Calculated properties

According to ωB97X-D3(BJ), the gas-phase oxygen transfer Cu(acac) + N2O → CuO(acac) + N2 (acac: acetylacetonate) has a Cu-O distance (new bond in the first product) of 1.76 Å, a Cu-O Mayer bond order (new bond in the first product) of 1.13 and a Hirshfeld charge on the Cu in the first product of 0.61 e.